- magnesium tellurite in Pbca: r2SCAN+rVV10 bulk modulus 61 GPa
- FeMn2Tc in Pmmm: r²SCAN bulk modulus 135 GPa
- Os4CoWSc2B2 in P4/mbm: GGA-PBEsol bulk modulus 285 GPa
- Tc4WTaZr4C5 in Pmmn: r²SCAN bulk modulus 267 GPa
- HfOs2Si in Fm-3m: r2SCAN+rVV10 bulk modulus 279 GPa
- BeCaSi in P4/nmm: r²SCAN bulk modulus 63 GPa
- RhSc3Mn2Na4O10 in Cm: r²SCAN bulk modulus 122 GPa
- Fe2CsP4 in Fddd: r²SCAN bulk modulus 56 GPa
- CrLi2Si4O10 in P-1: r2SCAN+U+rVV10 bulk modulus 57 GPa
- FePdAs2Se2 in P21: r²SCAN bulk modulus 123 GPa
- ordered Sn0.75Ge0.25 in P-4m2: r²SCAN bulk modulus 48 GPa
- VPdSe4 in P63/mmc: r²SCAN bulk modulus 40 GPa